Computed values

## pair of (001) TiN electrodes separated by amorphous HfO2 and amorphous SiO2 (stack enriched in O by 1.7 atoms/nm²), Si atom (bonded to 3 O at 1.64 to 1.65 Å and 1 N at 1.67 Å; bonded to the added N; 3.6 Å into the amorphous SiO2 from the electrode's outer plane) at N on O's site (2.1 Å into the amorphous SiO2 from the electrode's outer plane) in a stack
r2SCAN ΔSCF results
remark: atoms' shifts narrowly missed their lab check; one small model of the interface; the stack has a lower, rebuilt form; the shift's zero is unsure by a few tenths of an eV; the frozen core made Si's shifts 12% too large in test molecules
core-level Si 2p binding-energy shift (relative to the mean line 3 to 5.5 Å from the metal in the amorphous SiO2 without the defect): -1.42 eV

## SiO2 on Si(001) (model 3), Si atom (bonded to 1 H at 1.49 Å and 3 Si at 2.31 to 2.33 Å; bonded to the added H; 2.1 Å into the Si from the interface) at a Si vacancy with added H (charge 0; spin moment 1 μB; 3.0 Å into the Si from the interface) in a stack
r2SCAN ΔSCF on HSE06 geometries results
remark: atoms' shifts narrowly missed their lab check; one small model of the interface; the mean of any spin-split line; atoms move off their sites; the frozen core made Si's shifts 12% too large in test molecules
core-level Si 2p binding-energy shift (relative to the same atom without the defect): -0.02 eV